Computed values

Compound	Symmetry	System	Theory	Result
ZnPbTe2	P4/mmm	-	PET-OMAD-S (machine-learned potential)	E_f -0.14 eV per atom
Pb2BiNbO6	P-1	at the lattice parameters of Ba2BiNbO6	DFT-PBEsol	avg. NN distance r_NN 2.149 angstrom; mean bond length between the Pb site and its 5 nearest neighbours 2.583 angstrom
ordered LiMg0.5Cd0.5Sb	P-4m2	at the lattice parameters of Li2MgCdBi2	DFT-PBEsol	K_0 29 GPa
Ti4CoAu8Al3	P4/mmm	at p = 8 GPa	DFT-PBEsol	magnetic moment 0.24 μB/atom